PtAl3 (R-3m) (on the lattice of NiAl3) was studied in GGA-PBEsol, where its calculated bandgap equals 0.0 eV.
Within SCAN, Mg2TiGeO6 (R3) is found to have a calculated bandgap of 3.9 eV.